Computed values

| Formula | Space group | System | Method | Strain-induced change in total energy [meV/atom] | Average of the two in-plane principal stresses (tension taken as positive) [GPa] |
|---|---|---|---|---|---|
| Al2GaPAs2 | P3m1 | (0001) plane strained biaxially by +2%, remaining dimensions unchanged | GFN1-xTB (tight binding) | 8.167 | 2.788 |
| HgAg5SbO6 | P-31c | (11-20) plane strained biaxially by -3.6%, remaining dimensions unchanged | MACE-MPA-0 (machine-learned potential) | 29.89 | -9.521 |